[PBEsol] Si: silicon with 1 O and 3 H added, in charge state −1, structure 296ca3: relative energy (starting structure = 0) = -0.67 eV